Formula	Symmetry	Theory	Remark	Result
AgAlGeSeS3	P1	GGA-PBEsol	doubtful	hole effective mass m_h* harmonically averaged over directions 1.437 m0
CuMn2InTe4	I-42m	GGA-PBEsol	-	hole effective mass m_h* harmonically averaged over directions 2.275 m0; Voigt–Reuss–Hill shear modulus 14.61 GPa; E_Hill 39.64 GPa; largest single-site spin moment (m_max) 4.068 Bohr magnetons; Poisson's ratio (Hill) 0.357
FrKAg2Te2	P-3m1	r2SCAN+SOC	-	hole effective mass m_h* harmonically averaged over directions 0.145 m0
ScSb3Se4S2	Pm	rVV10	-	hole effective mass m_h* harmonically averaged over directions 0.253 m0; Voigt–Reuss–Hill shear modulus 19.69 GPa; E_Hill 49.38 GPa; maximum zone-centre vibrational frequency of the computational cell 260.2 1/cm; Poisson's ratio (Hill) 0.254
AlRhF6	R-3	r2SCAN meta-GGA	doubtful	hole effective mass m_h* harmonically averaged over directions 6.192 m0
Hf2SnS2Se4	P3m1	DFT-LDA	doubtful: the gap is so narrow that the bands may be inverted	hole effective mass m_h* harmonically averaged over directions 0.246 m0
Zn2Al2Se5	P-3m1	rVV10	-	hole effective mass m_h* harmonically averaged over directions 0.595 m0; Voigt–Reuss–Hill shear modulus 19.57 GPa; E_Hill 50.78 GPa; elastic stiffness coefficient c11 91.65 GPa; elastic stiffness coefficient c12 36.61 GPa
NaAgMgSiTe4	I-4	HISS	doubtful	hole effective mass m_h* harmonically averaged over directions 0.663 m0
ordered Ga0.25Al0.75P0.75Sb0.25	P3m1	r2SCAN meta-GGA	doubtful: the gap is so narrow that the bands may be inverted	hole effective mass m_h* harmonically averaged over directions 0.282 m0
ordered BeMgSe1.5S0.5	Cm	WC	-	hole effective mass m_h* harmonically averaged over directions 0.498 m0
ordered NaBa0.5Sr0.5As	P-4m2	LDA (VWN)	-	hole effective mass m_h* harmonically averaged over directions 1.081 m0
ordered Sc0.5In0.5N	R3m	AM05	-	hole effective mass m_h* harmonically averaged over directions 0.934 m0
KAgAcScSe4	P2/m	WC	doubtful	hole effective mass m_h* harmonically averaged over directions 0.408 m0
Ag2HfWO6	R-3	DFT-LDA	-	hole effective mass m_h* harmonically averaged over directions 1.907 m0
SrCa2S3	P-3m1	r2SCAN meta-GGA	-	hole effective mass m_h* harmonically averaged over directions 0.538 m0
Al5PBi2Sb2	Imm2	r2SCAN meta-GGA	-	hole effective mass m_h* harmonically averaged over directions 0.158 m0